Simulation summary

Within r2SCAN meta-GGA, interstitial Si in InAlP2 [P-4m2] (remark: the spin is unsure; a lower state may be missing) is found to have a local moment on the Si atom (charge -1, in its PAW sphere) of 0.02 μB.